Computed values

SrAl2Ge2O8 (space group P-3) was studied in r2SCAN, where its energy spacing of the two uppermost valence bands equals 0.08 eV.

Within r2SCAN, YOF (space group Pnma) is found to have an energy spacing of the two uppermost valence bands of 0.00 eV.

Within r2SCAN, Zn2GeAs4 (space group Pnma) is found to have an energy spacing of the two uppermost valence bands of 0.04 eV.

Within r²SCAN+rVV10, the aluminum tin telluride Al2SnTe (space group I-42d) is found to have an energy spacing of the two uppermost valence bands of 0.00 eV.

Within r²SCAN+rVV10, C6H4N4S (space group Pbcn) is found to have an energy spacing of the two uppermost valence bands of 0.00 eV.

copper diphosphide (CuP2) (space group P21/c) was studied in r2SCAN, where its energy spacing of the two uppermost valence bands equals 0.31 eV.

cesium aluminum chloride (CsAlCl4) (space group Pnma) was studied in r²SCAN+rVV10, where its energy spacing of the two uppermost valence bands equals 0.00 eV.

Within r2SCAN, the lithium silver mercury chloride LiAgHgCl4 (space group Imma) is found to have an energy spacing of the two uppermost valence bands of 0.00 eV.

Within r²SCAN+rVV10, Rb2TeI6 (space group Fm-3m) is found to have an energy spacing of the two uppermost valence bands of 0.00 eV.

Cs2Th(AsO4)2 (space group I41/amd) was studied in r2SCAN, where its energy spacing of the two uppermost valence bands equals 0.00 eV.

the cesium magnesium rhodium fluoride CsMgRhF6 (space group Imma) was studied in r2SCAN, where its energy spacing of the two uppermost valence bands equals 0.00 eV.

the thallium praseodymium promethium telluride Tl3PrPm2Te6 (space group C2/m) was studied in r²SCAN+rVV10, where its energy spacing of the two uppermost valence bands equals 0.90 eV.

the terbium yttrium sulfide Tb3YS6 (space group R-3) was studied in r²SCAN+rVV10, where its energy spacing of the two uppermost valence bands equals 0.00 eV.

the potassium strontium protactinium oxide K3Sr2PaO6 (space group C2/m) was studied in r2SCAN, where its energy spacing of the two uppermost valence bands equals 0.00 eV.

Within r2SCAN, marcasite-type ruthenium diantimonide (space group Pnnm) is found to have an energy spacing of the two uppermost valence bands of 0.00 eV.

the potassium platinum telluride K2PtTe2 (space group Immm) was studied in r²SCAN+rVV10, where its energy spacing of the two uppermost valence bands equals 0.14 eV.

Within r2SCAN, SrEr2S4 (space group Pnma) is found to have an energy spacing of the two uppermost valence bands of 0.06 eV.

Within r2SCAN, CaAl2SiO6 (space group P1) is found to have an energy spacing of the two uppermost valence bands of 0.14 eV.

CuPt-ordered InGaAs2 (space group R3m) was studied in r²SCAN+rVV10, where its energy spacing of the two uppermost valence bands equals 0.00 eV.

Within r2SCAN, the mercury tin fluoride Hg2SnF8 (space group C2/m) is found to have an energy spacing of the two uppermost valence bands of 0.19 eV.

the radium indium oxide Ra2In2O5 (space group Ima2) was studied in r2SCAN, where its energy spacing of the two uppermost valence bands equals 0.33 eV.

Within r2SCAN, Cu2B2SeS3 (space group C2) is found to have an energy spacing of the two uppermost valence bands of 0.22 eV.

Within r2SCAN, the rubidium tin oxide Rb4SnO4 (space group P-1) is found to have an energy spacing of the two uppermost valence bands of 0.00 eV.

the barium silver selenide BaAg2Se2 (space group I4/mmm) was studied in r²SCAN+rVV10, where its energy spacing of the two uppermost valence bands equals 0.12 eV.